Computed values

Crystal & Space group & Case & Theory & Result \\
\hline
Mg2Ag2Ga2Se5I & Cc & far pair & r2SCAN meta-GGA & closest separation of the I atom pair 7.229 Å \\
LaCu$_3$Ga$_4$ & P4/mmm & neutral missing Ga atom, 32-atom simulation cell & HSE06 hybrid DFT & mean density of states in a window of roughly ±0.4 eV centred on E$_F$ 0.372 states/eV per atom \\
Nb8V & I4/mmm & - & SevenNet-0 (machine-learned potential) & ΔE$_f$ 0.03 eV atom⁻¹ \\
YAlN$_2$ & Pna2$_1$ & (100) facet, 11.9 Å thick & DFT (PBEsol) & surface energy 1.47 J m⁻² \\
HgTeCl & P$\bar{1}$ & two-dimensional structure, 4 ML & r2SCAN+D3(BJ) & cleaving energy 0.41 J m⁻² \\
Sr$_4$Al$_5$Ga & Amm2 & - & SG4 & mean density of states in a window of roughly ±0.4 eV centred on E$_F$ 0.692 states/eV per atom \\
Bi$_2$Ge$_2$O$_7$ & C2/m & H dopant on an O site (site 2 of 3), 1/21 substitution & DFT-LDA & calculated largest eigenvalue gap in the neighborhood of the Fermi level 1.703 eV; calculated highest occupied to lowest unoccupied eigenvalue gap 0.000 eV \\
Sc2Ru3Sn & P-3m1 & Fe substituting for Ru (next to 6 Sc and 2 Sn), 1 in 18 & r2SCAN meta-GGA & substitution energy 0.86 eV \\